crystal  space group  system  theory  remark  result
an isolated pair of neutral Fe and Ni atoms  -  lowest electronic state found, head-on collision, by centre-of-mass energy  scalar-relativistic LDA  not checked against measurements  r_min(E = 1000 eV) 0.520 Å; r_min(E = 3000 eV) 0.3688 Å
Ba3 Li4 Sn8  No. 12  structure optimized with r2SCAN, axes chosen so that a > c > b  r2SCAN+SOC + Boltzmann transport with a constant mean free path  the same calculation in r2SCAN missed its lab check; so anisotropic that a polycrystal's value can lie far from the mean  apparent carrier density 1/(e·abs(⟨RH⟩)) at 295 K 0.176 ×10²² cm⁻³; μH/λ at 295 K (mean free path λ in nm) 4.12 cm²/Vs
reaction cyclo[C(CH2CH3)(SiH)CHCHCHCH]* → cyclo[C(CH2CH3)(Si)CHCHCHCH]* + H* on Ni/Si-terminated NiSi(010) (axes b < a < c)  -  -  r2SCAN+rVV10//rev-vdW-DF2  the same calculation in rev-vdW-DF2 missed its lab check  activation energy (Ea) relative to the adsorbed reactant state 0.43 eV
interstitial N atom beneath the Rh(111) surface  -  energetically most favourable site up to 2.15 Å into the slab, at 1.8 N atoms per square nanometre  rev-vdW-DF2  -  vertical position of N above the clean surface's outermost atoms -0.36 Å; nearest-neighbor N–Rh distance 1.87 Å; net charge on nitrogen (Bader partitioning) -0.74 e
amorphous indium gallium zinc oxide with an atomic ratio of In:Ga:Zn = 4:2:3  -  O atom (bonded to 1 In and 2 Zn; 3.61 Å from the defect) at interstitial H (charge +1; as a hydroxyl; nearest metals Ga at 2.4 Å, Zn at 2.5 Å, In at 2.5 Å, Zn at 2.7 Å and In at 2.7 Å)  HSE06 on r2SCAN geometries  such values missed their lab check; a learned potential made the glass  electric quadrupole coupling constant C_Q of the O-17 nucleus 4.45 MHz
a Si dangling bond (backed by three Si) near the interface of Al2O3/SiO2 on Si(001)  -  0.7 Å into the Si from interface 4, the lower (001) face of Si against SiO2, Fermi level at the VBM of Si, against H2 molecules  hybrid DFT (HSE06)  one site in one model; not checked against measurements  E_f from the H-passivated site, q = +1 1.12 eV; E_f from the H-passivated site, q = 0 1.11 eV; E_f from the H-passivated site, q = -1 1.98 eV
wurtzite AlN doped with 8.33% B on the cation sites  -  (0001) film with εxx = εyy = -2% in the film plane, one Al₄₄B₄N₄₈ SQS supercell, all dipoles reversed together via the layered hexagonal structure  DFT (LDA)  the same calculation in r2SCAN+rVV10 missed its lab check; real films switch at far lower fields  forward-switching intrinsic Ec, from the steepest gradient of the energy–polarization path 45.0 MV/cm; intrinsic coercive field from the maximum slope of the switching path, backward 45.3 MV/cm
gas-phase silyl group transfer between TiF₄ and Si₂Cl₆ producing Ti(SiCl₃)F₃ and SiCl₃F  -  -  ωB97X-D3(BJ)  -  distance between the newly bonded Ti and Si atoms in the first product 2.53 Å; Ti–Si Mayer bond order in the first product (new bond) 0.92; q_Hirshfeld(Ti) in product 1 0.65 e; Si–F internuclear separation for the new bond in the second-listed product 1.58 Å; Mayer bond order (MBO) of the newly formed Si–F bond in the second product 1.18; partial atomic charge of silicon in the second product (Hirshfeld method) 0.42 e
bare amorphous HfO₂ surface  -  etch step *OH + *OH → *O + H2O(g) (H2O forming from OH and a neighbouring OH; once the site has reacted with 2 HBr), 1.19 nm² supercell  HSE06-D3(BJ)//r2SCAN+rVV10  not checked against measurements; one patch of a glass that a learned potential made; the initial surface may have a lower form  activation energy barrier 1.33 eV; reverse activation energy from the adsorbed products 0.74 eV; largest cumulative energy rise from any state to a later one on the reaction and desorption pathway 1.70 eV
a free-standing (111) film of 2 cation layers cut from monoclinic (P21/c) ZrO2  -  in-plane lattice relaxed, with areas as cut, bare  r2SCAN+rVV10  not checked against measurements; the film left that phase as it relaxed, and what it became depends on the search; the k-mesh can miss a band edge  VBM depth below the mean vacuum level of the two faces 7.77 eV; average electron affinity (EA) of the top and bottom surfaces 3.19 eV; calculated Eg (counting any surface states) 4.58 eV
4H-SiC  No. 186  C-site Cl adjacent to an O interstitial, lowest-energy configuration for each charge state  hybrid DFT (HSE06)  not checked against measurements  charge-state +1 relaxation volume, Fermi level pinned to the valence band edge 18.3 Å3; Ω_rel for q = +1 with EF at the conduction-band minimum 18.6 Å3; change in formation energy per unit tensile biaxial strain in the (001) plane for charge state +1 with the Fermi level at the valence band maximum -469 meV/%; minimum ∂E_form/∂ε over orientations, uniaxial tension along [100] with lateral relaxation, charge state +1, Fermi level at Ev -231 meV/%; strain coefficient of the formation energy (tension positive) for uniaxial loading along [100] with free lateral relaxation, most positive over orientations, charge +1, Fermi level at EV -95 meV/%
polar orthorhombic (Pca21) HfO2 with Pr on 6.25% of the cation sites and compensating vacancies on 1.56% of the O sites  -  stress-free, one quasi-random Hf30Pr2O63 cell, single domain, axis 1 the long one and 3 along the polarization as counted from fluorite  DFT (r2SCAN)  not checked against measurements  elastic stiffness coefficient c11 (Voigt notation) 349 GPa; elastic stiffness coefficient c22 (Voigt notation) 381 GPa; elastic stiffness coefficient c33 (Voigt notation) 381 GPa; elastic stiffness coefficient c23 (Voigt notation) 125 GPa; elastic stiffness coefficient c13 (Voigt notation) 105 GPa; elastic stiffness coefficient c12 (Voigt notation) 135 GPa
Hf₀.₅Zr₀.₅O₂, tetragonal, S.G. P42/nmc, cation sites 9.38% Y and 9.38% P  -  unstressed, disorder represented by a single Hf₁₃Zr₁₃Y₃P₃O₆₄ quasirandom cell  r2SCAN+rVV10  the tetragonal cell is distorted, and is tetragonal only on average  effective number of nearest neighbors of P 4.0; mean interatomic distance from P to its bonded neighbors 1.564 Å; effective number of nearest neighbors of O 2.8; mean interatomic distance from O to its bonded neighbors 2.018 Å
the gas-phase reaction B(SiCl3)Cl2 → BCl2 + SiCl3  -  -  a collision-limit estimate on ωB97M(2)//PBE0-D3(BJ)  not checked against measurements  common logarithm of an upper bound on the high-pressure-limit rate constant in s⁻¹ at 200 °C -22.1; common logarithm of an upper bound on the high-pressure-limit rate constant in s⁻¹ at 300 °C -15.0; common logarithm of an upper bound on the high-pressure-limit rate constant in s⁻¹ at 400 °C -10.0
atomic Si adsorbed on Si-terminated CoSi2(111) precovered with 16.1 Si per nm²  -  supercell area of 1.49 nm²  rev-vdW-DF2  -  net Bader charge of the adsorbate 0.25 e; adsorption-induced work function change -0.24 eV; largest harmonic frequency of the adsorbed species 243 cm^-1
HF on the silicon-terminated (021) surface of C49-phase TiSi₂ (lattice parameters a < c < b)  -  -  rev-vdW-DF2  this method missed its lab check on binding energies  harmonic-oscillator adsorption free energy at 10 Pa, 200 °C 0.70 eV; harmonic-oscillator adsorption free energy at 10 Pa, 300 °C 0.89 eV; harmonic-oscillator adsorption free energy at 10 Pa, 400 °C 1.08 eV